compound & space group & theory & calculated band-gap energy [eV] \\
\hline
Mo2IrZn & P4/mmm & BEEF-vdW & 0.00 \\